Calculated properties

| crystal | symmetry | method | remark | computed electronic band gap [eV] | measured |
|---|---|---|---|---|---|
| Ag2CuHF6 | Pmn21 | HSE | - | 0.56 | - |
| Ba₈Mn₈O₂₁ | No. 6 | HSE | - | 2.52 | - |
| Mg₅Si₃ | No. 130 | r²SCAN | - | 0.00 | - |
| Pu₃Br₇Cl | No. 156 | HSE | - | 0.14 | - |
| BaMg₂RhIn | No. 123 | r²SCAN | - | 0.00 | - |
| Rb₂NiBr₂Cl₄ | No. 139 | r2SCAN+U+rVV10 | - | 0.21 | - |
| RaGdF₅ | No. 15 | HSE | - | 8.93 | - |
| HfZrPd₂ | No. 38 | r²SCAN | - | 0.00 | - |
| Cs5BrCl4 | I4/m | HSE | - | 5.77 | - |
| cubic Y2O3 | Ia-3 | HSE | - | 5.65 | band gap = 5.6 eV (cubic) |
| Li₂PmYS₄ | No. 10 | HSE | 4f levels left out | 2.74 | - |
| VRh4Zn2Sn | P4/mmm | r²SCAN | - | 0.00 | - |